First-principles data

| Crystal | Space group | System | lab value | Theory | Result |
|---|---|---|---|---|---|
| AgH4GaO4 | P2/m | - | - | PBE+D3(BJ) | volume 9.2 Å³/atom |
| TaMnRuAl | F-43m, No. 216 | biaxially strained by -1.5% in the (001) plane, cell otherwise fixed | - | DFT-LDA | density of states within about 0.2 eV of the Fermi level 0.899 states/eV per atom; mean Fermi velocity 2.522 10⁵ m/s; spin polarisation near the Fermi level -41.62 %; largest spin moment on one atom 0.597 μB; energy relative to the unstrained cell 11.49 meV/atom; mean in-plane stress, positive in tension -9.001 GPa |
| PbSnSSe | Amm2, No. 38 | -1% [100] uniaxial strain | - | r2SCAN+rVV10 | longest distance from Se to its first shell of neighbours 2.995 Å; mean transverse strain 0.316 % |
| ordered Zr<sub>0.4</sub>Ti<sub>0.6</sub>N | Immm, No. 71 | - | - | DFT (PBE) | volume 10.7 Å³/atom |
| MgZn4O5 | I-4m2 | - | Zn0.8Mg0.2O (alloy, wurtzite, P63mc): optical gap = 3.75 eV (film, 300 K, nominal composition, Mg fraction 0.1725 by EDX, Tauc plot of absorption) | r2SCAN meta-GGA | calculated band gap 1.54 eV |
| ReMoS2Te2 | P3m1 | -2% biaxial strain in the (0001) plane | - | optB88-vdW | volume 21.0 Å³/atom |
| ordered In<sub>0.75</sub>Ga<sub>0.25</sub>Se | P3m1, No. 156 | - | - | PBE+D3(BJ) | formation energy -0.48 eV/atom |
| ordered PtS<sub>0.5</sub>Se<sub>1.5</sub> | - | freestanding sheet, lattice fixed to that of Ge<sub>2</sub>SSe<sub>3</sub> | - | DFT (PBEsol) | mean distance to the nearest neighbour 2.418 Å; height between the outermost atoms 2.831 Å; mean distance from the Pt site to its 6 nearest neighbours 2.446 Å |